orthorhombic CdHg₂Zn₂S₅ in Imm2, orthorhombic (+1.5% equibiaxial strain in (010)) was studied in HSE06@PBE, where its calculated band gap equals 1.53 eV.

Experiment gives CsOs2O6 (Fd-3m) a band gap of 0 eV (β-pyrochlore, a metal, no gap). beta-pyrochlore CsOs₂O₆ was studied in HSE06, where its calculated band gap equals 0.00 eV.

Measurements on ZnS (phase not stated) find a band gap of 3.6 eV (300 K). Within HSE06, 21R-ZnS in R3m (started as R3m (form 1)) is found to have a calculated band gap of 3.44 eV.

Within GW (G0W0@PBE), trigonal ordered WSe₁.₅Te₀.₅ in P3m1, trigonal (uniaxial strain ∥ [11̄00]: +2.4%) (remark: doubtful) is found to have a calculated band gap of 0.99 eV.